When the (100) AlB2N3 surface (Imm2) (6.8-Å-thick slab) is calculated with GGA-PBE, the surface energy γ is 1.69 J/m2.

We ran PW91 on a neutral N vacancy (site 1 of 2) in GaAlN2 (Pmc21) (32-atom cell, from the pure elements) (remark: doubtful: it includes the strain energy of another functional's geometry) and found that its formation energy is 4.49 eV.